Ba2CoAuN2 (Pmmm, no. 47), at the lattice parameters of Ba2CoCuN2 by PBEsol+DMFT → largest paramagnetic-state d-shell local moment at long times 1.811 μ_B, largest unscreened (instantaneous) d-shell local moment 2.061 μ_B
IrNi4CuAl4 (Cm, no. 8), biaxially strained by +1.5% in the (100) plane by DFT (PBEsol) → lattice parameter a 13.25 angstrom, b lattice parameter 3.934 angstrom, c-axis length 5.097 angstrom, density 8.172 g/cm^3, mean nearest-neighbour distance 2.453 angstrom, shortest bond length from Cu to its first coordination sphere 2.511 angstrom
cubic perovskite KNiF3, biaxially strained by -1.5% in the (001) plane by DFT (PBEsol) → computed band gap 1.24 eV [expt.: unstrained KNiF3 (cubic perovskite, Pm-3m): band gap 6.2 eV (approximate value)]
W2CoPtNi2 (P4mm, no. 99) by DFT-LDA → second-order elastic constant C13 230.3 GPa, second-order elastic constant C33 384.6 GPa, second-order elastic constant C44 160.8 GPa, largest local spin magnetic moment μ_spin 0.680 μ_B, magnetocrystalline anisotropy per atom (positive favours an easy axis over an easy plane) -0.029 meV/atom, magnetocrystalline anisotropy energy per unit volume (positive values favor an easy axis) -0.365 MJ/m³
Fe2Pd3Ni3 (Pm, no. 6), biaxially strained by -1.5% in the (001) plane by PET-OMat-S (machine-learned potential) → V/N 12.6 A^3/atom
ScB6As7 (R3, no. 146), at the lattice parameters of AlB6As7 by GFN1-xTB (tight binding) → arithmetic mean of the Voigt and Reuss shear moduli 64.37 GPa, Young's modulus E in the Hill approximation 163.1 GPa, second-order elastic constant C11 195.9 GPa, second-order elastic constant C12 60.49 GPa, second-order elastic constant C13 79.08 GPa
SrRhO3 (Imma) by TASK → largest local spin magnetic moment μ_spin 0.620 μ_B
Sn6SSeTe4 (Cm, no. 8) by HISS+SOC → computed band gap 0.31 eV
Cs2TlPO4 (Imm2, no. 44) by r2SCAN meta-GGA (remark: doubtful) → electron effective mass 0.91 m₀
Mg7S2Se2Te3 (R3m), -1.5% biaxial strain in the (11-20) plane by DFT (PBEsol) → V/N 27.5 A^3/atom
KRuBi2O6 (R3, no. 146) by GAM (remark: doubtful: so small a gap may close between the k-points) → onset energy of strong light absorption (abs. coeff. 10/μm) 1.173 eV, power reflection coefficient at 589 nm 24.38 %, refractive index n (λ = 589 nm) 2.455, Im(ñ) at 589 nm 1.024, refractive index n (λ = 193 nm) 1.246, Im(ñ) at 193 nm 1.558
CrRh2Sn (I4/mmm, no. 139) by DFT (PBEsol) → net magnetic moment μ 0.00 μB per atom
TiSiC2 (P63mc, no. 186), -1.5% uniaxial strain parallel to [11-20] by DFT (PBEsol) → reciprocal of the direction-averaged inverse hole effective mass 1.451 m₀
MgZnSi (P63/mmc) by HSE06 hybrid DFT → density of electronic states g(E) within roughly 0.2 eV on either side of the Fermi level 0.101 states/eV per atom
Fe5RhPt2 (I4/mmm) by DFT (PBEsol) → formation energy per atom -0.08 eV atom⁻¹
V2OH2F2 (C2/c, no. 15) by DFT-LDA → net magnetic moment μ 0.57 μB per atom